Simulation summary

According to r²SCAN+SOC, F_B in MoAlB₄ [Immm, orthorhombic] (1/16 substitution) has an average DOS within approximately ±0.4 eV of the Fermi level of 0.245 states/eV per atom.